Crystal & Space group & Case & Theory & Average DOS within approximately ±0.2 eV of the Fermi level [states/eV per atom] & E_strained − E_unstrained [meV per atom] & ⟨σ_∥⟩ (tension positive) [GPa] \\
\hline
TaNbAsP & Imm2 & -2.4% biaxial strain in the (010) plane & GGA-PBEsol & 0.143 & 17.52 & -7.236 \\